Calculations on the reaction RuF* + H* → Ru* + HF* on Ru/Si-terminated CsCl-type RuSi(110) with rev-vdW-DF2 (remark: this method missed its lab check; the saddle is only one stage's, and another may be higher; DFT didn't follow the whole path) yield an E_act vs. separately adsorbed reactants of 1.03 eV. With HSE06, we obtain for a Ge atom occupying a Si lattice site in alpha-quartz SiO2 (charge -1, spin 1/2, about C1 symmetry, nucleus: O with 1 Si at 1.59 Å and 1 Ge at 1.80 Å, 1.8 Å from the atom with the most spin) (remark: a lower, rearranged state exists) a ¹⁷O A-tensor eigenvalue of smallest magnitude of -37.3 MHz, an intermediate-magnitude principal value of the ¹⁷O hyperfine tensor of -37.6 MHz, a ¹⁷O principal hyperfine coupling constant (largest in magnitude) of -51.6 MHz and a core-polarization contribution to the ¹⁷O isotropic hyperfine coupling constant of 2.70 MHz.